freestanding (001)-oriented antipolar Pbca Hf$_{0.5}$Zr$_{0.5}$O$_2$ thin film with a thickness of 6 cation layers, indexed on a 10.0 × 5.2 × 5.1 Å cell, Hf and Zr in alternate planes, bare, doped with 1 Ge for Hf per 53 Å² cell, dopants in the outermost cation layer | one-shot HSE06 on r2SCAN+rVV10 orbitals and geometries (remark: not checked against measurements; the k-mesh can miss a band edge) | ionisation energy (face near the dopants): 8.06 eV | ionisation energy (far face): 7.83 eV | electron affinity (face near the dopants): 2.94 eV | electron affinity (far face): 2.71 eV | theoretical band gap (counting any surface states): 5.12 eV